## W(110) (clean surface), reaction Ru(tmm)(CO)3 → Ru(tmm)(CO)2* + CO* (Ru(tmm)(CO)3 = tricarbonyl(trimethylenemethane)ruthenium) at a full inhibitor layer of butanethiol (bound by BuSH → C4H9* + S* + ½ H2; 2.7 per nm²), less one molecule per cell,, 1.48 nm² cell
r²SCAN+rVV10 results
remark: not checked against measurements; an unconfirmed saddle; the inhibitors move aside, over an unknown barrier
TS energy relative to separated reactants: -2.86 eV
reaction barrier from the adsorbed state: 1.15 eV
ΔETS = ETS(with inhibitor) − ETS(without inhibitor), best site on each surface: 2.87 eV